At the r²SCAN level, the hafnium ruthenium telluride Hf8RuTe6 (Pmmn, orthorhombic) shows a ⟨V_Bader⟩(Hf) of 17.2 Å^3, a ⟨V_Bader⟩(Ru) of 26.7 Å^3 and a ⟨V_Bader⟩(Te) of 35.9 Å^3. At the r²SCAN level, the lead lanthanum vanadium oxide PbLa3VO8 (Cmcm, orthorhombic) shows a main component V_zz of the EFG tensor at Pb of -47.7 ×10²¹ V/m², a lead electric field gradient (EFG) asymmetry parameter of 0.99, a main component V_zz of the EFG tensor at V of 2.35 ×10²¹ V/m², a vanadium electric field gradient (EFG) asymmetry parameter of 0.33, an abs(C_Q) for V of 2.95 MHz and a highest zero-field quadrupole resonance frequency of the V nuclei of 0.625 MHz. According to r²SCAN, RbAlBP2O8(OH) (P21/c, monoclinic) has a H–O nearest-neighbor distance of 0.96 Å, a B–O nearest-neighbor distance of 1.45 Å, a P–O nearest-neighbor distance of 1.51 Å, an Al–O nearest-neighbor distance of 1.85 Å and a Rb–O nearest-neighbor distance of 2.92 Å. At the r²SCAN level, the scandium zirconium nickel silicide ScZr2Ni4Si4 (Immm, orthorhombic) shows an abs(C_Q) for Zr of 19.3 MHz, a highest zero-field quadrupole resonance frequency of the Zr nuclei of 5.21 MHz, a main component V_zz of the EFG tensor at Ni of -1.95 ×10²¹ V/m², a nickel electric field gradient (EFG) asymmetry parameter of 0.77, an abs(C_Q) for Ni of 7.64 MHz and a highest zero-field quadrupole resonance frequency of the Ni nuclei of 4.19 MHz.